DFT results

compound	symmetry	case	functional	remark	result	observed
V2Ni2GeSi	P4mm	-	GGA-PBEsol	-	single-crystal elastic constant C33 317.5 GPa; single-crystal elastic constant C44 69.15 GPa; direction-averaged ω_p 3.372 eV; basal-plane Drude plasma energy ħω_p 2.767 eV; bare c-axis plasma frequency ω_p,c 4.336 eV; ⟨ρλ⟩ (orientational average) 10.94 10⁻¹⁶ Ω m²	-
Pd4PtAg4	I4/mmm	-	MACE-MPA-0 (machine-learned potential)	-	E_form -0.03 eV atom⁻¹	-
VCrB4	Pmmm	-	LDA (VWN)	-	N(E) within ~0.4 eV of E_F 0.547 states/eV per atom; near-E_F spin polarization 17.90 %; maximum local spin moment 0.777 μB	-
NbHfS4	P-6m2	-	HSE06+D3(BJ)	-	calculated band gap 0.00 eV	-
Ga3B4P7	I-4m2	biaxial ε_∥ = -2%, (100) plane	MACE-MPA-0 (machine-learned potential)	-	volume 14.5 A^3/atom	-
Ta2FeCoPd4	Cmmm	-	r²SCAN	-	volume 14.5 A^3/atom	-
Rh7Ga	Fm-3m	-	r²SCAN+SOC	-	E_form -0.18 eV atom⁻¹	-
Li2LaAlO4	I-42m	+1.6% biaxial strain in the (110) plane	LDA	-	volume 11.0 A^3/atom	-
Ge5S2SeTe2	C2/m	-	r²SCAN	-	E_form -0.05 eV atom⁻¹	-
TiRu2CN2	Cm	using the TiMo2CN2 cell parameters	AM05	-	N(E) within ~0.2 eV of E_F 0.508 states/eV per atom	-
Ga2NP	R3m	-	GGA-PBEsol	-	lattice parameter along the a axis 3.510 Å; length of lattice vector c 17.49 Å; crystallographic density D_x 4.924 g cm⁻³; average nearest-neighbour interatomic distance 2.064 Å; minimum first-shell coordination distance d_min of P 2.252 Å; distance from P to its farthest first-shell neighbor 2.345 Å	-
TiCo5	P-62m	-	PET-OMat-S (machine-learned potential)	without LO-TO splitting	highest-frequency Γ mode without LO–TO splitting 264 cm-1	-
CaZnP	C2/m	+3% axial strain along [010] at fixed cross-section	LDA	-	calculated band gap 0.64 eV	-
InB2N3	P3m1	-	r²SCAN	-	softest optical mode frequency at q = 0 (negative if unstable) 61.19 cm-1	-
InSiCN	P3m1	-	TM	-	electron band mass 0.22 m0	-
aluminum vanadate (AlVO4)	Cmcm	-	PBEsol+U	-	electron band mass 2.12 m0	-
MgZn4O5	C2/m	-	DD-RSH-CAM	-	calculated band gap 4.70 eV	Zn0.8Mg0.2O (alloy, wurtzite, P63mc): optical gap 3.75 eV (film, 300 K, nominal composition, Mg fraction 0.1725 by EDX, Tauc plot of absorption)
Ag2Al2Se3Te	C2	under biaxial strain of -3% in the (001) plane, other dimensions fixed	GGA-PBEsol	doubtful	one-third of the trace of the high-frequency dielectric tensor 7.910; n_∞ (orientational average) 2.812	-
Mg3CaO4	Pmmm	-	PET-OMAD-S (machine-learned potential)	-	volume 10.5 A^3/atom	-
Zn6SeSTe4	I222	biaxial ε_∥ = -0.8%, (010) plane	PET-OMat-S+D3(BJ) (machine-learned potential)	-	softest optical mode frequency at q = 0 (negative if unstable) 51.20 cm-1	-
VPt2Al	Fm-3m	-	AM05	-	E_form -0.57 eV atom⁻¹	-
Ag2Al2STeSe2	C2	biaxial ε_∥ = +1%, (001) plane	GGA-PBEsol	without LO-TO splitting	highest-frequency Γ mode without LO–TO splitting 397 cm-1	-
Cu2SnCl6	R-3	-	r²SCAN	-	electron band mass 0.53 m0	-
Au3VTe4	P-43m	-	PET-OMAD-S+D3(BJ) (machine-learned potential)	-	volume 27.1 A^3/atom	-